## SrLaMnSbO6 (Pc), (11-2) surface
r²SCAN results
remark: may be polar
surface energy σ: 1.02 J/m^2

## Ra3Al3N5 (C2/c), (20-1) surface
r²SCAN results
surface energy σ: 0.86 J/m^2

## Sc6CP2(10-2) slab (P21/c, no. 14)
GGA-PBEsol results
surface energy σ: 1.46 J/m^2

## GdAuTe2 (gadolinium gold telluride) (C2/m, no. 12), (111)-oriented surface
r²SCAN results
surface energy σ: 0.16 J/m^2

## CsIOF4(210) slab (Pnma, no. 62)
r2SCAN+rVV10 results
surface energy σ: 0.20 J/m^2

## Cd4Ge2O10(101) slab (Imm2, no. 44)
r²SCAN results
surface energy σ: 0.56 J/m^2

## NbCrSi (niobium chromium silicide) (P-62m, no. 189), (11-20)-oriented surface, non-spin-polarized
GGA-PBEsol results
surface energy σ: 3.19 J/m^2

## K4OsO5 (potassium osmium oxide) (C2, no. 5), (110)-oriented surface
r²SCAN results
remark: may be polar
surface energy σ: 0.28 J/m^2